At the r2SCAN on r2SCAN+rVV10 geometries level, a substrate-free ZrO2 film 6 cation layers thick, cut parallel to the (101) plane of the tetragonal P42/nmc crystal (indexing cell: 3.6 × 3.6 × 5.2 Å, surfaces: bare, defects per 45 Å² cell: 2 La_Zr and 1 V_O, dopant position: second cation layer) (remark: the same calculation in r2SCAN+rVV10 missed its lab check; the doped film is only metastable; the doped film is only metastable with the dopants in the middle) shows a relative energy of La at this site vs. the film center (negative if more stable here) of -0.417 eV per La.

At the PBEsol on r2SCAN+rVV10 geometries level, a substrate-free HfO2 film 6 cation layers thick, cut parallel to the (101) plane of the tetragonal P42/nmc crystal (indexed on a 3.6 × 3.6 × 5.2 Å cell, bare, doped with 1 La for Hf and 1 F for O per 45 Å² cell, dopants in the outermost cation layer) (remark: the same calculation in r2SCAN+rVV10 missed its lab check; the doped film is only metastable; the doped film is only metastable with the dopants in the middle) shows a relative energy of La at this site vs. the film center (negative if more stable here) of -2.113 eV per La.